Rh(cyclo[CCHCHCHCH]) adsorbed on Si-terminated MnP-type RhSi(011) (axes b < a < c); rev-vdW-DF2; shortest bond from adsorbate Rh to surface Si: 2.32 Å; shortest bond from adsorbate Rh to surface Rh: 2.80 Å; shortest bond from adsorbate C to surface Si: 1.93 Å; longest Rh-C bond length within the adsorbate: 2.36 Å; longest C-C bond length within the adsorbate: 1.46 Å